| compound | space group | method | remark | result |
|---|---|---|---|---|
| Sn₂V₂CGe₃ | Pmm2 | PET-OMat-S (machine-learned potential) | without LO-TO splitting | highest phonon wavenumber at q = 0 (without LO–TO splitting) 610 1/cm |
| Ta₂V₃Fe | R3̄m | BEEF-vdW | - | mean atomic volume 14.6 A^3/atom |